{"formula": "amorphous Ga2O3 (a-Ga2O3)", "case": "Ga atom (neighbours O at 1.86, 1.96, 1.97, 2.03, 2.13 and 2.22 Å; nearest metal Ga at 2.93 Å; 3.04 Å from the defect) at interstitial H (charge 0; as H on metal; nearest metals Ga at 1.8 Å, Ga at 2.3 Å, Ga at 2.7 Å, Ga at 3.0 Å and Ga at 3.0 Å)", "xc": "HSE06 on r2SCAN geometries", "remark": "a learned potential made the glass; this form is never the stable one in HSE06", "l = 0 component of the spin population in the atom's PAW augmentation sphere [electrons]": -0.001, "p component of the local spin magnetization in the PAW sphere [electrons]": -0.001, "atomic d spin population ρd within the PAW radius [electrons]": 0.000}
{"formula": "InGaZnO4 (amorphous, quench rate = 270 K/ps)", "case": "O atom (neighbours Ga at 1.82 Å (which has 4 O), In at 2.03 Å (4 O), Zn at 2.18 Å (3 O); 1.95 Å from the defect) at an O vacancy holding one H (charge 0; as H on metal; the missing O was bonded to 1 In, 1 Ga and 1 Zn; nearest metals Zn at 1.4 Å, Ga at 2.0 Å, In at 3.0 Å, In at 3.2 Å and Ga at 3.3 Å)", "xc": "r²SCAN", "remark": "a learned potential made the glass; it may ionize in a larger cell; this form is never the stable one in HSE06", "l = 0 component of the spin population in the atom's PAW augmentation sphere [electrons]": 0.006, "p component of the local spin magnetization in the PAW sphere [electrons]": 0.095}
{"formula": "amorphous In-Ga mixed oxide with a molar In-to-Ga ratio of 1:5", "case": "In atom (neighbours O at 2.05, 2.14, 2.14, 2.15, 2.44 and 2.54 Å; nearest metal Ga at 2.94 Å; 4.66 Å from the defect) at an O vacancy (charge +1; the missing O was bonded to 3 Ga; nearest metals Ga at 1.8 Å, Ga at 2.2 Å, Ga at 2.2 Å, Ga at 2.7 Å and Ga at 3.4 Å)", "xc": "LAK on r2SCAN geometries", "remark": "a learned potential made the glass; this form is never the stable one in HSE06", "l = 0 component of the spin population in the atom's PAW augmentation sphere [electrons]": 0.004, "p component of the local spin magnetization in the PAW sphere [electrons]": 0.003, "atomic d spin population ρd within the PAW radius [electrons]": 0.002}
{"formula": "amorphous multicomponent oxide with In, Ga and Zn cations in a mole ratio of 1:4:1", "case": "In atom (neighbours O at 2.08, 2.21, 2.25, 2.27 and 2.30 Å; nearest metal Ga at 2.76 Å; 2.13 Å from the defect) with the most spin in its sphere at an O vacancy (charge +1; the missing O was bonded to 1 In, 2 Ga and 1 Zn; nearest metals In at 2.1 Å, Ga at 2.4 Å, Zn at 2.6 Å, Ga at 2.8 Å and Zn at 3.2 Å)", "xc": "LAK on r2SCAN geometries", "remark": "a learned potential made the glass; this form is never the stable one in HSE06", "l = 0 component of the spin population in the atom's PAW augmentation sphere [electrons]": 0.123, "p component of the local spin magnetization in the PAW sphere [electrons]": 0.087, "atomic d spin population ρd within the PAW radius [electrons]": 0.006}
{"formula": "amorphous In-Zn mixed oxide with a molar In-to-Zn ratio of 1:1", "case": "In atom (neighbours O at 2.09, 2.12, 2.16, 2.22 and 2.58 Å; nearest metal Zn at 3.00 Å; 2.09 Å from the defect) with the most spin in its sphere at an O vacancy (charge +1; the missing O was bonded to 3 In and 1 Zn; nearest metals Zn at 1.8 Å, In at 2.1 Å, In at 2.1 Å, In at 2.9 Å and In at 3.1 Å)", "xc": "LAK on r2SCAN geometries", "remark": "a learned potential made the glass; it may ionize in a larger cell; this form is never the stable one in HSE06", "l = 0 component of the spin population in the atom's PAW augmentation sphere [electrons]": 0.051, "p component of the local spin magnetization in the PAW sphere [electrons]": 0.043, "atomic d spin population ρd within the PAW radius [electrons]": 0.010}
{"formula": "amorphous In-Zn oxide (In:Zn = 1:3)", "case": "Zn atom (neighbours O at 1.97, 2.01, 2.02 and 2.03 Å; H at 1.74 Å; nearest metal Zn at 2.86 Å; 1.74 Å from the defect) at interstitial H (charge 0; as H on metal; nearest metals Zn at 1.7 Å, Zn at 1.8 Å, Zn at 2.5 Å, Zn at 2.8 Å and Zn at 2.8 Å)", "xc": "r²SCAN", "remark": "a learned potential made the glass; the structure isn't a minimum in HSE06; this form is never the stable one in HSE06", "l = 0 component of the spin population in the atom's PAW augmentation sphere [electrons]": -0.010, "p component of the local spin magnetization in the PAW sphere [electrons]": 0.002, "atomic d spin population ρd within the PAW radius [electrons]": 0.072}
{"formula": "amorphous In-Ga-Zn oxide (In:Ga:Zn = 2:1:1)", "case": "H atom (neighbours Zn at 1.67 Å (which has 3 O), In at 1.83 Å (4 O); nearest O at 2.32 and 2.72 Å) at an O vacancy holding one H (charge 0; as H on metal; the missing O was bonded to 3 In and 1 Zn; nearest metals Ga at 1.7 Å, In at 1.8 Å, In at 2.3 Å, Zn at 2.9 Å and In at 3.6 Å)", "xc": "r²SCAN", "remark": "a learned potential made the glass; this form is never the stable one in HSE06", "l = 0 component of the spin population in the atom's PAW augmentation sphere [electrons]": 0.003}
{"formula": "amorphous multicomponent oxide with In, Ga and Zn cations in a mole ratio of 1:2:1", "case": "O atom (neighbours Ga at 1.92 Å (which has 4 O), Ga at 1.94 Å (4 O), In at 2.34 Å (5 O), In at 2.39 Å (6 O); 3.1 Å from the defect) at an O vacancy (charge +1; the missing O was bonded to 1 In, 1 Ga and 1 Zn; nearest metals Ga at 2.0 Å, Zn at 2.0 Å, In at 2.9 Å, Ga at 3.1 Å and Ga at 3.2 Å)", "xc": "LAK on r2SCAN geometries", "remark": "a learned potential made the glass; this form is never the stable one in HSE06", "l = 0 component of the spin population in the atom's PAW augmentation sphere [electrons]": 0.003, "p component of the local spin magnetization in the PAW sphere [electrons]": 0.044}
{"formula": "amorphous multicomponent oxide with In, Ga and Zn cations in a mole ratio of 1:1:2", "case": "O atom (neighbours Zn at 1.94 Å (which has 3 O), Ga at 1.97 Å (4 O), Zn at 2.00 Å (4 O), Zn at 2.06 Å (4 O); 2.47 Å from the defect) at an O vacancy (charge +1; the missing O was bonded to 2 In and 2 Zn; nearest metals Zn at 1.8 Å, In at 2.2 Å, In at 2.5 Å, Zn at 2.6 Å and Ga at 3.3 Å)", "xc": "LAK on r2SCAN geometries", "remark": "a learned potential made the glass; this form is never the stable one in HSE06", "l = 0 component of the spin population in the atom's PAW augmentation sphere [electrons]": 0.006, "p component of the local spin magnetization in the PAW sphere [electrons]": 0.037}
{"formula": "amorphous multicomponent oxide with In, Ga and Zn cations in a mole ratio of 5:1:6", "case": "O atom (neighbours Zn at 1.97 Å (which has 3 O), In at 2.12 Å (5 O), Zn at 2.14 Å (5 O), Zn at 2.14 Å (4 O); 2.59 Å from the defect) at interstitial H (charge 0; as H on metal; nearest metals Zn at 1.7 Å, Zn at 1.7 Å, In at 3.0 Å, Ga at 3.3 Å and Zn at 3.7 Å)", "xc": "r²SCAN", "remark": "a learned potential made the glass; the structure isn't a minimum in HSE06; this form is never the stable one in HSE06", "l = 0 component of the spin population in the atom's PAW augmentation sphere [electrons]": 0.004, "p component of the local spin magnetization in the PAW sphere [electrons]": 0.128}
{"formula": "amorphous multicomponent oxide with In, Ga and Zn cations in a mole ratio of 2:3:1", "case": "O atom (neighbours Ga at 1.86 Å (which has 4 O), Ga at 1.87 Å (4 O), Ga at 1.88 Å (3 O); 3.61 Å from the defect) at an O vacancy holding one H (charge 0; as H on metal; the missing O was bonded to 1 In, 1 Ga and 1 Zn; nearest metals In at 1.9 Å, Zn at 2.1 Å, Ga at 2.3 Å, In at 3.3 Å and In at 3.4 Å)", "xc": "r²SCAN", "remark": "a learned potential made the glass; it may ionize in a larger cell; this form is never the stable one in HSE06", "l = 0 component of the spin population in the atom's PAW augmentation sphere [electrons]": 0.006, "p component of the local spin magnetization in the PAW sphere [electrons]": 0.037}
{"formula": "amorphous In-Ga mixed oxide with a molar In-to-Ga ratio of 1:1", "case": "In atom (neighbours O at 2.07, 2.13, 2.14, 2.31, 2.40 and 2.44 Å; nearest metal In at 3.11 Å; 4.79 Å from the defect) at an O vacancy (charge +1; the missing O was bonded to 3 In; nearest metals In at 2.0 Å, In at 2.0 Å, In at 2.4 Å, Ga at 3.2 Å and In at 3.5 Å)", "xc": "HSE06 on r2SCAN geometries", "remark": "a learned potential made the glass; this form is never the stable one in HSE06", "l = 0 component of the spin population in the atom's PAW augmentation sphere [electrons]": 0.004, "p component of the local spin magnetization in the PAW sphere [electrons]": 0.003, "atomic d spin population ρd within the PAW radius [electrons]": 0.001}